Calculated properties

With r²SCAN, we obtain for interstitial H at the Si core of the Frank partial of vacancy type in SiC (P63mc) (4H polytype, Burgers vector 1/4[0001], line along ⟨11-20⟩, fault plane (0001), lowest core structure found, one defect per 12.3 Å of line) (remark: this method missed its lab check in Si) a defect–dislocation binding energy for q = +1, positive for attraction of 1.85 eV, a defect–dislocation binding energy for q = 0, positive for attraction of 2.50 eV and a defect–dislocation binding energy for q = -1, positive for attraction of 1.86 eV.

With dielectric-dependent r2SCAN hybrid on r2SCAN geometries, we obtain for copper interstitial at the As-core Lomer edge dislocation in gallium arsenide (F-43m) (Burgers vector 1/2⟨110⟩, line along ⟨110⟩, glide plane (001), core structure: 5/7 ring, one defect per 16.0 Å of line) (remark: the same calculation in r2SCAN missed its lab check in Si; includes the potential of a charged line, which depends on the cell; the crystal between the cell's cores is strongly sheared) an E_bind to the dislocation, positive when bound, EF at 47% of Eg from the valence band maximum, q_core = -1 and q_bulk = +1 of 0.36 eV.

Calculations on As substituting for Ge at the 90° Shockley partial in germanium (Fd-3m) (Burgers vector 1/6⟨112⟩, line along ⟨110⟩, glide plane (111), core structure: glide set, with the double-period reconstruction, one defect per 16.1 Å of line) with dielectric-dependent r2SCAN hybrid on r2SCAN geometries (remark: the same calculation in r2SCAN missed its lab check in Si; an electronic state is unsure) yield a defect–dislocation binding energy for q = +1, positive for attraction of 0.22 eV.

Calculations on gallium replacing rhodium at the 60-degree (1/2)⟨110⟩ dislocation in rhodium (Fm-3m) (Burgers vector 1/2⟨110⟩, line along ⟨110⟩, glide plane (111), one defect per 8.0 Å of line) with r2SCAN on PBEsol geometries (remark: this method missed its lab check in other metals) yield a defect–dislocation binding energy, positive for attraction of 0.28 eV.

Calculations on H_N at an (a+c)-type threading mixed dislocation in gallium nitride (P6_3mc) (Burgers vector 1/3⟨11-23⟩, line along [0001], glide plane (1-100), lowest core structure found, one defect per 10.4 Å of line) with dielectric-dependent r2SCAN hybrid on r2SCAN geometries (remark: the same calculation in r2SCAN missed its lab check in Si; may not be converged with the cell's size) yield a defect–dislocation binding energy for q = +2, positive for attraction of 3.11 eV.

With dielectric-dependent r2SCAN hybrid on r2SCAN geometries, we obtain for Pb substituting for Si at the 90° Shockley partial in silicon (Fd-3m) (Burgers vector 1/6⟨112⟩, line along ⟨110⟩, glide plane (111), core structure: glide set, with the double-period reconstruction, one defect per 15.4 Å of line) (remark: the same calculation in r2SCAN missed its lab check) a defect–dislocation binding energy for q = 0, positive for attraction of 0.63 eV.

Calculations on Si_W at the 1/2⟨111⟩ edge dislocation in tungsten (Im-3m) (Burgers vector 1/2⟨111⟩, line along ⟨112⟩, glide plane (110), one defect per 7.7 Å of line) with RPBE on PBEsol geometries (remark: the same calculation in r2SCAN missed its lab check) yield a defect–dislocation binding energy, positive for attraction of 1.40 eV.

With RPBE on PBEsol geometries, we obtain for Ta_Mo at the 1/2⟨111⟩ edge dislocation in molybdenum (Im-3m) (Burgers vector 1/2⟨111⟩, line along ⟨112⟩, glide plane (110), one defect per 7.7 Å of line) (remark: the same calculation in r2SCAN missed its lab check in other metals) a defect–dislocation binding energy, positive for attraction of 0.22 eV.